First-principles data

compound	space group	system	method	remark	result
Zr2Ni2Sn	P4/mbm	-	TASK	not checked against measurements; the lattice has imaginary phonons at 295 K in one or more functionals	product ρλ of resistivity and mean free path (constant mean free path, along a) 39.6 ×10⁻¹⁶ Ω m²; product ρλ of resistivity and mean free path (constant mean free path, along c) 7.90 ×10⁻¹⁶ Ω m²; product ρλ of resistivity and mean free path (constant mean free path, averaged over directions) 16.9 ×10⁻¹⁶ Ω m²
HfCoP	Pnma, orthorhombic	r2SCAN-relaxed structure, b < a < c	r2SCAN meta-GGA	its Fermi surface is small, so slight doping could change this greatly	product ρλ of resistivity and mean free path (constant mean free path, along a) 212 ×10⁻¹⁶ Ω m²; product ρλ of resistivity and mean free path (constant mean free path, along b) 109 ×10⁻¹⁶ Ω m²; product ρλ of resistivity and mean free path (constant mean free path, along c) 164 ×10⁻¹⁶ Ω m²; product ρλ of resistivity and mean free path (constant mean free path, from the conductivity's mean over directions) 150 ×10⁻¹⁶ Ω m²
A15 Ta$_{3}$Sb	-	relaxed using the r2SCAN functional	r2SCAN meta-GGA	-	product ρλ of resistivity and mean free path (constant mean free path) 30.5 ×10⁻¹⁶ Ω m²
LaPd$_{2}$Ga	Pnma, orthorhombic	r2SCAN-relaxed structure, c < b < a	r²SCAN+SOC	-	product ρλ of resistivity and mean free path (constant mean free path, along a) 29.0 ×10⁻¹⁶ Ω m²; product ρλ of resistivity and mean free path (constant mean free path, along b) 20.0 ×10⁻¹⁶ Ω m²; product ρλ of resistivity and mean free path (constant mean free path, along c) 29.2 ×10⁻¹⁶ Ω m²; product ρλ of resistivity and mean free path (constant mean free path, from the conductivity's mean over directions) 25.3 ×10⁻¹⁶ Ω m²
γ-ZrH	-	relaxed using the r2SCAN functional	HSE06 hybrid DFT	-	product ρλ of resistivity and mean free path (constant mean free path, along a) 28.7 ×10⁻¹⁶ Ω m²; product ρλ of resistivity and mean free path (constant mean free path, along c) 9.19 ×10⁻¹⁶ Ω m²; product ρλ of resistivity and mean free path (constant mean free path, from the conductivity's mean over directions) 16.8 ×10⁻¹⁶ Ω m²
Li$_{2}$AgSn	Fm$\bar{3}$m, cubic	relaxed using the r2SCAN functional	r2SCAN meta-GGA	the lattice has imaginary phonons at 295 K in one or more functionals	product ρλ of resistivity and mean free path (constant mean free path) 10.5 ×10⁻¹⁶ Ω m²
La$_{3}$ZrSb$_{5}$	P6$_{3}$/mcm, hexagonal	relaxed using the r2SCAN functional	HSE06 hybrid DFT	without dispersion, so weakly bound layers or chains may lie too far apart	product ρλ of resistivity and mean free path (constant mean free path, along a) 57.8 ×10⁻¹⁶ Ω m²; product ρλ of resistivity and mean free path (constant mean free path, along c) 19.3 ×10⁻¹⁶ Ω m²; product ρλ of resistivity and mean free path (constant mean free path, from the conductivity's mean over directions) 34.7 ×10⁻¹⁶ Ω m²
Ni$_{3}$Sn	Pmmn, orthorhombic	with b the longer of the a and b axes	TASK	not checked against measurements	product ρλ of resistivity and mean free path (constant mean free path, along a) 8.71 ×10⁻¹⁶ Ω m²; product ρλ of resistivity and mean free path (constant mean free path, along b) 12.8 ×10⁻¹⁶ Ω m²; product ρλ of resistivity and mean free path (constant mean free path, along c) 9.57 ×10⁻¹⁶ Ω m²; product ρλ of resistivity and mean free path (constant mean free path, averaged over directions) 10.1 ×10⁻¹⁶ Ω m²
stannite-type SnHgCu2Te4	-	at the r2SCAN equilibrium geometry	r²SCAN+SOC	without dispersion, so weakly bound layers or chains may lie too far apart; its Fermi surface is small, so slight doping could change this greatly; it has a gap, or nearly one, in some functional, so may be no metal	product ρλ of resistivity and mean free path (constant mean free path, along a) 443 ×10⁻¹⁶ Ω m²; product ρλ of resistivity and mean free path (constant mean free path, along c) 462 ×10⁻¹⁶ Ω m²; product ρλ of resistivity and mean free path (constant mean free path, from the conductivity's mean over directions) 449 ×10⁻¹⁶ Ω m²
LaAuAl	Pnma, orthorhombic	relaxed using the r2SCAN functional, b the shortest axis and a the longest	HSE06 hybrid DFT	-	product ρλ of resistivity and mean free path (constant mean free path, along a) 17.4 ×10⁻¹⁶ Ω m²; product ρλ of resistivity and mean free path (constant mean free path, along b) 16.4 ×10⁻¹⁶ Ω m²; product ρλ of resistivity and mean free path (constant mean free path, along c) 22.9 ×10⁻¹⁶ Ω m²; product ρλ of resistivity and mean free path (constant mean free path, from the conductivity's mean over directions) 18.5 ×10⁻¹⁶ Ω m²
half-Heusler MgNiSb	F-43m	r2SCAN structure	HSE06 hybrid DFT	-	product ρλ of resistivity and mean free path (constant mean free path) 10.4 ×10⁻¹⁶ Ω m²
HfV$_{2}$H$_{4}$	I4$_{1}$/a, tetragonal	relaxed using the r2SCAN functional	DFT (PBEsol)	-	product ρλ of resistivity and mean free path (constant mean free path, along a) 12.5 ×10⁻¹⁶ Ω m²; product ρλ of resistivity and mean free path (constant mean free path, along c) 17.3 ×10⁻¹⁶ Ω m²; product ρλ of resistivity and mean free path (constant mean free path, from the conductivity's mean over directions) 13.8 ×10⁻¹⁶ Ω m²
CaPd$_{2}$Ge$_{2}$	I4/mmm, tetragonal	relaxed using the r2SCAN functional	DFT (PBEsol)	-	product ρλ of resistivity and mean free path (constant mean free path, along a) 10.9 ×10⁻¹⁶ Ω m²; product ρλ of resistivity and mean free path (constant mean free path, along c) 11.6 ×10⁻¹⁶ Ω m²; product ρλ of resistivity and mean free path (constant mean free path, from the conductivity's mean over directions) 11.1 ×10⁻¹⁶ Ω m²
Ca2MgPt2	Immm	-	HSE06 hybrid DFT	not checked against measurements	product ρλ of resistivity and mean free path (constant mean free path, along a) 13.2 ×10⁻¹⁶ Ω m²; product ρλ of resistivity and mean free path (constant mean free path, along b) 13.4 ×10⁻¹⁶ Ω m²; product ρλ of resistivity and mean free path (constant mean free path, along c) 19.1 ×10⁻¹⁶ Ω m²; product ρλ of resistivity and mean free path (constant mean free path, averaged over directions) 14.8 ×10⁻¹⁶ Ω m²
L12 HfRh$_{3}$	-	-	HSE06 hybrid DFT	not checked against measurements	product ρλ of resistivity and mean free path (constant mean free path) 8.06 ×10⁻¹⁶ Ω m²
Pt$_{3}$Ga$_{7}$	Im$\bar{3}$m, cubic	relaxed using the r2SCAN functional	r²SCAN+SOC	-	product ρλ of resistivity and mean free path (constant mean free path) 18.2 ×10⁻¹⁶ Ω m²
Ca$_{4}$Rh$_{3}$H$_{12}$	Im$\bar{3}$m, cubic	relaxed using the r2SCAN functional	LAK	-	product ρλ of resistivity and mean free path (constant mean free path) 18.9 ×10⁻¹⁶ Ω m²
C54-TiSi$_{2}$	-	relaxed using the r2SCAN functional, a the shortest axis and c the longest	DFT (PBEsol)	-	product ρλ of resistivity and mean free path (constant mean free path, along a) 10.8 ×10⁻¹⁶ Ω m²; product ρλ of resistivity and mean free path (constant mean free path, along b) 12.1 ×10⁻¹⁶ Ω m²; product ρλ of resistivity and mean free path (constant mean free path, along c) 13.9 ×10⁻¹⁶ Ω m²; product ρλ of resistivity and mean free path (constant mean free path, from the conductivity's mean over directions) 12.1 ×10⁻¹⁶ Ω m²
Zr$_{5}$CuSb$_{3}$	P6$_{3}$/mcm, hexagonal	relaxed using the r2SCAN functional	DFT (PBEsol)	-	product ρλ of resistivity and mean free path (constant mean free path, along a) 45.9 ×10⁻¹⁶ Ω m²; product ρλ of resistivity and mean free path (constant mean free path, along c) 11.9 ×10⁻¹⁶ Ω m²; product ρλ of resistivity and mean free path (constant mean free path, from the conductivity's mean over directions) 23.6 ×10⁻¹⁶ Ω m²
B2 RuSi	-	-	DFT (PBEsol)	not checked against measurements	product ρλ of resistivity and mean free path (constant mean free path) 16.6 ×10⁻¹⁶ Ω m²
LuB2C2	P4/mbm	r2SCAN structure	LAK	-	product ρλ of resistivity and mean free path (constant mean free path, along a) 15.6 ×10⁻¹⁶ Ω m²; product ρλ of resistivity and mean free path (constant mean free path, along c) 14.4 ×10⁻¹⁶ Ω m²; product ρλ of resistivity and mean free path (constant mean free path, from the conductivity's mean over directions) 15.2 ×10⁻¹⁶ Ω m²
Li$_{7}$Pb$_{2}$	P$\bar{3}$m1, trigonal	relaxed using the r2SCAN functional	LAK	-	product ρλ of resistivity and mean free path (constant mean free path, along a) 20.1 ×10⁻¹⁶ Ω m²; product ρλ of resistivity and mean free path (constant mean free path, along c) 38.0 ×10⁻¹⁶ Ω m²; product ρλ of resistivity and mean free path (constant mean free path, from the conductivity's mean over directions) 23.8 ×10⁻¹⁶ Ω m²
Heusler ScPd$_{2}$Ga	-	relaxed using the r2SCAN functional	LAK	the lattice has imaginary phonons at 295 K in one or more functionals	product ρλ of resistivity and mean free path (constant mean free path) 9.48 ×10⁻¹⁶ Ω m²
pyrite-type OsO$_{2}$	-	relaxed using the r2SCAN functional	DFT (PBEsol)	-	product ρλ of resistivity and mean free path (constant mean free path) 14.8 ×10⁻¹⁶ Ω m²
Zr5Ni4Al	P4/m	r2SCAN structure	HSE06 hybrid DFT	-	product ρλ of resistivity and mean free path (constant mean free path, along a) 29.3 ×10⁻¹⁶ Ω m²; product ρλ of resistivity and mean free path (constant mean free path, along c) 16.7 ×10⁻¹⁶ Ω m²; product ρλ of resistivity and mean free path (constant mean free path, from the conductivity's mean over directions) 23.4 ×10⁻¹⁶ Ω m²
W$_{2}$B	I4/mcm, tetragonal	relaxed using the r2SCAN functional	HSE06 hybrid DFT	the lattice has imaginary phonons at 295 K in one or more functionals	product ρλ of resistivity and mean free path (constant mean free path, along a) 9.63 ×10⁻¹⁶ Ω m²; product ρλ of resistivity and mean free path (constant mean free path, along c) 7.93 ×10⁻¹⁶ Ω m²; product ρλ of resistivity and mean free path (constant mean free path, from the conductivity's mean over directions) 8.99 ×10⁻¹⁶ Ω m²
Ni$_{2}$Ga$_{3}$	P$\bar{3}$m1, trigonal	-	r²SCAN+SOC	not checked against measurements	product ρλ of resistivity and mean free path (constant mean free path, along a) 11.7 ×10⁻¹⁶ Ω m²; product ρλ of resistivity and mean free path (constant mean free path, along c) 18.6 ×10⁻¹⁶ Ω m²; product ρλ of resistivity and mean free path (constant mean free path, averaged over directions) 13.3 ×10⁻¹⁶ Ω m²
Ti$_{6}$O	P$\bar{3}$1m, trigonal	relaxed using the r2SCAN functional	HSE06 hybrid DFT	-	product ρλ of resistivity and mean free path (constant mean free path, along a) 26.4 ×10⁻¹⁶ Ω m²; product ρλ of resistivity and mean free path (constant mean free path, along c) 12.1 ×10⁻¹⁶ Ω m²; product ρλ of resistivity and mean free path (constant mean free path, from the conductivity's mean over directions) 18.9 ×10⁻¹⁶ Ω m²
Co2Si-type Ni$_{2}$Ge	-	r2SCAN-relaxed structure, b < a < c	HSE06 hybrid DFT	-	product ρλ of resistivity and mean free path (constant mean free path, along a) 11.3 ×10⁻¹⁶ Ω m²; product ρλ of resistivity and mean free path (constant mean free path, along b) 12.4 ×10⁻¹⁶ Ω m²; product ρλ of resistivity and mean free path (constant mean free path, along c) 13.9 ×10⁻¹⁶ Ω m²; product ρλ of resistivity and mean free path (constant mean free path, from the conductivity's mean over directions) 12.5 ×10⁻¹⁶ Ω m²
RbAu4In2	I4/mcm	r2SCAN structure	r²SCAN+SOC	-	product ρλ of resistivity and mean free path (constant mean free path, along a) 30.5 ×10⁻¹⁶ Ω m²; product ρλ of resistivity and mean free path (constant mean free path, along c) 12.9 ×10⁻¹⁶ Ω m²; product ρλ of resistivity and mean free path (constant mean free path, from the conductivity's mean over directions) 21.0 ×10⁻¹⁶ Ω m²
La$_{4}$Sb$_{3}$	I$\bar{4}$3d, cubic	relaxed using the r2SCAN functional	r2SCAN meta-GGA	without dispersion, so weakly bound layers or chains may lie too far apart	product ρλ of resistivity and mean free path (constant mean free path) 25.7 ×10⁻¹⁶ Ω m²
Pd$_{7}$P$_{3}$	R$\bar{3}$, rhombohedral	relaxed using the r2SCAN functional	HSE06 hybrid DFT	-	product ρλ of resistivity and mean free path (constant mean free path, along a) 24.0 ×10⁻¹⁶ Ω m²; product ρλ of resistivity and mean free path (constant mean free path, along c) 19.7 ×10⁻¹⁶ Ω m²; product ρλ of resistivity and mean free path (constant mean free path, from the conductivity's mean over directions) 22.4 ×10⁻¹⁶ Ω m²